Simulation summary

strontium tellurate (SrTeO4) in C2/c
functional: PBEsol
Debye temperature derived from elastic moduli: 384.8 K

intermetallic Cu5Co2PtNi6 in Cm
functional: EAM (force field)
Debye temperature derived from elastic moduli: 373.3 K

intermetallic AgPtCu10 in I4/mmm
functional: EAM (force field)
Debye temperature derived from elastic moduli: 258.0 K

BaSrCaPbSe4 in P2/m
functional: r²SCAN
Debye temperature derived from elastic moduli: 240.4 K

In6P5As in C2
functional: SevenNet-l3i5 (machine-learned potential)
Debye temperature derived from elastic moduli: 292.6 K

LaAgMoWO8 in I-4
functional: PET-OMat-S (machine-learned potential)
Debye temperature derived from elastic moduli: 244.0 K

BaAlAs2O8 in P-3m1
functional: PBEsol
Debye temperature derived from elastic moduli: 357.6 K

intermetallic Ni4Au2Cu3 in C2/m
functional: MACE-MPA-0 (machine-learned potential)
Debye temperature derived from elastic moduli: 304.8 K

Zr3Ti3Ta2N2 (zirconium titanium tantalum nitride) in Fmmm
functional: SevenNet-l3i5 (machine-learned potential)
Debye temperature derived from elastic moduli: 284.6 K

Sc4PTeS2 in Imma
functional: PET-MAD-S 1.6 (machine-learned potential)
Debye temperature derived from elastic moduli: 421.3 K

InAl3N2As2 in P3m1
functional: PBEsol
Debye temperature derived from elastic moduli: 377.5 K

tin (Sn) in Cmcm
functional: r²SCAN
Debye temperature derived from elastic moduli: 194.9 K
measured: Sn (I41/amd): Debye temperature = 196 K (calorimetric)

intermetallic Ti4Mo in P21/m
functional: PBEsol
Debye temperature derived from elastic moduli: 286.6 K
measured: Ti0.8Mo0.2 (alloy, bcc (β), Im-3m): Debye temperature = 305 K (calorimetric, low-temperature specific heat)

Al2Si2S5O in Cm
functional: HSE06
Debye temperature derived from elastic moduli: 555.7 K

Cu2HgSiSe2Te2 in Fmm2
functional: PBEsol
Debye temperature derived from elastic moduli: 216.2 K

Cd4AtCl7 in P1
functional: r²SCAN
Debye temperature derived from elastic moduli: 85.00 K

intermetallic Y3Zn in Cmmm
functional: PBEsol
Debye temperature derived from elastic moduli: 266.4 K

Ti2IrSi2 (titanium iridium silicide) in C2/m
functional: PBEsol
Debye temperature derived from elastic moduli: 455.7 K

intermetallic PtCu3 in Fmmm
functional: r²SCAN
Debye temperature derived from elastic moduli: 304.2 K

intermetallic NiPdTl12 in I4/mmm
functional: MACE-MPA-0 (machine-learned potential)
Debye temperature derived from elastic moduli: 82.78 K

intermetallic Sr2Ni6Sn in C2/m
functional: r²SCAN
Debye temperature derived from elastic moduli: 253.1 K

SrPtWO6 (strontium platinum tungsten oxide) in P312
functional: PBEsol
Debye temperature derived from elastic moduli: 316.5 K

intermetallic SrPdNiAl5 in Imm2
functional: PBEsol
Debye temperature derived from elastic moduli: 425.1 K

intermetallic LaYAuZn in P4mm
functional: PBEsol
Debye temperature derived from elastic moduli: 211.7 K